Calculated properties

Compound  Symmetry  System  Theory  Remark  Result
•Si≡C3 defect near the SiO2/4H-SiC(11-20) interface  -  0.8 Å into the 4H-SiC from interface 1, total charge 0, reaction: Si-H + H2O → Si-OH + H2  r2SCAN meta-GGA  one path at one site in one model; the reactants have a lower arrangement; the products have a lower arrangement; not checked against measurements  energy of the final state relative to the initial state 1.20 eV
ordered GeSe0.75S0.25  P-1  Ga on the Ge site, chemically ordered alloy, 2i lattice site, coordination shell of 1 S and 2 Se with mean radius 2.53 Å  DD-RSH-CAM  a charge may not be stable; this method missed its lab check  (1+/0) donor level above the valence band 0.38 eV; (1+/0) donor level below the conduction band 1.03 eV; (0/1-) acceptor level above the valence band 0.51 eV; (0/1-) acceptor level below the conduction band 0.90 eV
dissociation of adsorbed Al(CH3)I into adsorbed AlI and CH3 on the Al-terminated (110) surface of D0₂₃ ZrAl3  -  -  harmonic transition-state theory on r²SCAN+rVV10//rev-vdW-DF2  the same calculation in rev-vdW-DF2 missed its lab check on barriers  log10 of the forward rate coefficient in s⁻¹ at 200 °C 8.2; log10 of the forward rate coefficient in s⁻¹ at 300 °C 8.9; log10 of the forward rate coefficient in s⁻¹ at 400 °C 9.4; 300 °C reverse rate constant per site at unit coverages, log10(k/s⁻¹) 11.7
a single W adatom on Si(100)-(2×1), with one H on each dimer atom  -  including any reaction with the surface  r²SCAN+rVV10  this method missed its lab check; an atom lies within the surface; it reacts with the surface, and a lower structure may well be missing  adatom adsorption energy vs. free atom, sign chosen so that positive means bound 4.90 eV
α-cristobalite SiO2(101) surface with 4.9 F atoms per nm²  -  one impact of a neutral 50 eV Ar atom, incident along the surface normal, on a trajectory passing 0.67 Å from the F atom 0.9 Å above the top and 1.21 Å from the Si atom 0.6 Å below the top, substrate at 0 K  r²SCAN molecular dynamics  one trajectory, not a mean  residual kinetic energy of the retained atoms when the run ends at 340 fs 11.85 eV; rise in the system's potential energy when the run ends at 340 fs 17.19 eV; energy dissipated by the damping representing the surrounding solid by the end of the 340 fs run 19.07 eV
gas-phase reaction VOCl3 + CH3CH(CH3)OH → VO(CH3CH(CH3)O)Cl2 + HCl  -  -  ωB97X-D3(BJ)  -  entropy of reaction at 298 K and 1 bar -31.5 J/(mol K); change in zero-point energy on reaction -9.7 kJ/mol
4H-SiC  -  defect pair of Al on the Si site and Sc on the Si site, lowest formation energy configuration for each q  r2SCAN meta-GGA  not checked against measurements  lowest of the three principal elastic dipole components, charge -1, Fermi level pinned to the VBM (positive = lattice dilation) 15.0 eV; elastic dipole tensor, middle principal component, q = -1, E_F at VBM, positive if the defect expands the lattice 19.2 eV; largest eigenvalue of the defect force-dipole tensor at charge -1, with the Fermi level at the valence band edge (positive when the defect expands the lattice) 19.9 eV
bare RuAl(110)  -  C atom (bonded to 2 C, and to Ru of the surface) of intact adsorbed dicobalt hexacarbonyl tert-butylacetylene, coverage 1.00 per nm²  r²SCAN ΔSCF on r²SCAN+rVV10 geometries  its lab check passed, but had no case like this; partly dissociated, with a bond stretched by over 18%; at best metastable, as a reacted form is lower  C 1s core-level binding energy (CLBE, Fermi-level reference, aligned to one measured peak) 283.74 eV